Computed values

1. Sn4Pd2Ir2La3 [Immm]: r2SCAN meta-GGA energy of formation -0.81 eV per atom
2. SnEu [Cmcm]: r2SCAN meta-GGA sizes of spin moments (with spin-orbit coupling, Eu) 6.86 μB, net spin moment (with spin-orbit coupling) 7.13 μB per formula unit